## MoSeTe, free-standing 2D crystal, bilayer, parallel stacking, Te over Se
HSE06 hybrid DFT results
remark: doubtful
EA: 4.65 eV

## MoS2, free-standing 2D crystal, 2L, θ = 0°, S-over-hollow registry
DFT-LDA results
bilayer E_bind per unit area: 0.377 J m⁻²

## Al4SbAsBi2 [P-4m2], 1 + 1 superlattice
DFT (PBEsol) results
directional harmonic mean hole mass ⟨1/mh*⟩⁻¹: 0.072 mₑ
Hill shear modulus: 27.32 GPa
E_Hill: 69.72 GPa
elastic tensor component C11: 94.85 GPa
elastic tensor component C12: 22.12 GPa
elastic tensor component C13: 39.13 GPa

## MoSe2, free-standing 2D crystal, 2L, parallel orientation, Se eclipsing Se
PBE+D3(BJ) results
VBM depth below vacuum: 5.27 eV

## monoclinic Hf2Zr2CN3 [Cm], SL with (m, n) = (4, 4)
vdW-DF-cx results
ΔEf: -1.94 eV per atom

## Pb4GeCSn2 [P-4m2], 3 + 3 superlattice
DFT-LDA results
ΔEf: 0.65 eV per atom

## trigonal Re4S2Se5Te [P3m1]
PBE+D3(BJ) results
D_calc: 9.800 g/cm3
average nearest-neighbor distance: 2.496 Å
a: 3.195 Å
c-axis lattice parameter: 25.52 Å
mean Re–neighbor distance (6 nearest neighbors): 2.525 Å

## InGaSeTe, sheet, two layers, turned 180°, Te over Se
r²SCAN+D3(BJ) results
remark: doubtful
EA: 4.43 eV